Computed values

Formula  Symmetry  Functional  C33 [GPa]  C44 [GPa]  Poisson's ratio (Hill)  Longitudinal wave velocity of the polycrystalline aggregate [km s⁻¹]  Polycrystalline shear wave velocity [km s⁻¹]  Debye temperature from elastic constants [K]
trigonal RbZnInCl6  P312, no. 149  DFT-PBEsol  19.70  7.46  0.321  3.147  1.615  175.3
rhombohedral Sc5SeP4  R-3m, no. 166  DFT-r2SCAN  171.6  78.52  0.217  7.161  4.304  530.0